{"formula": "La4Y2Sb3P", "sg": "Amm2, no. 38", "xc": "vdW-DF-cx", "DOS within ~0.4 eV of EF [states/eV per atom]": 0.865}
{"formula": "(11-20) InAl3P3Sb surface", "sg": "R3m, no. 160", "case": "film thickness 10.1 Å", "xc": "DFT-LDA", "remark": "doubtful: it includes the strain energy of another functional's geometry", "E_surf [J/m^2]": 0.78}